Computed values

AuAgS4 (P2/c)
functional: r2SCAN
mean electron effective mass: 0.30 m_e

MgSc2HfO6 (R3)
functional: r2SCAN
remark: doubtful
mean electron effective mass: 2.32 m_e

rubidium hexachlorostannate (Rb2SnCl6) (P-3m1)
functional: r2SCAN
mean electron effective mass: 0.67 m_e

Cu2CdSiS2Te2 (C2)
functional: PBEsol
mean electron effective mass: 0.11 m_e

BaSrSn2Te4 (P2/m)
functional: WC
mean electron effective mass: 0.19 m_e

Cs3KAu2As2 (Pm)
functional: PBEsol
mean electron effective mass: 0.39 m_e

Ga5N2PAs2 (Cm)
functional: r2SCAN
mean electron effective mass: 0.07 m_e

Hf2TiSiC4 (P3m1)
functional: PBEsol
mean electron effective mass: 0.48 m_e

YLuNb2O8 (I-4)
functional: WC
remark: doubtful
mean electron effective mass: 2.19 m_e

CsRb2InBrCl3 (Pm)
functional: HSE06
mean electron effective mass: 0.70 m_e

Na2CuTaS4 (I-42m)
functional: HSEsol
mean electron effective mass: 0.73 m_e

NaLiK2S2 (C2)
functional: MS-PBEl
mean electron effective mass: 0.35 m_e

Sb2Se2BrCl (Cm)
functional: r²SCAN+D3(BJ)
mean electron effective mass: 0.32 m_e

LaYLuF3Br6 (Cm)
functional: r²SCAN+D3(BJ)
mean electron effective mass: 0.98 m_e

YNbO4 (I41/amd)
functional: LDA
mean electron effective mass: 0.96 m_e

Li3BiSe3S (Cm)
functional: LDA
mean electron effective mass: 0.55 m_e

MgBe2Zn2Te5 (R3m)
functional: r2SCAN
remark: doubtful
mean electron effective mass: 0.17 m_e

RbGaC2O6 (R-3)
functional: PBEsol
mean electron effective mass: 1.11 m_e

LuSbO4 (I41/a)
functional: vdW-DF2
mean electron effective mass: 0.33 m_e

K2AcAlSe4 (P2/m)
functional: r2SCAN
mean electron effective mass: 0.23 m_e

Cs4AuHCl2 (P2/m)
functional: optB86b-vdW
mean electron effective mass: 0.50 m_e

SrLa2ZrO6 (R3)
functional: r2SCAN
mean electron effective mass: 0.71 m_e

Rb2KIrBr6 (Fm-3m)
functional: rev-vdW-DF2
mean electron effective mass: 0.58 m_e

BiInSb2Se6 (R3m)
functional: r²SCAN+D3(BJ)
mean electron effective mass: 0.16 m_e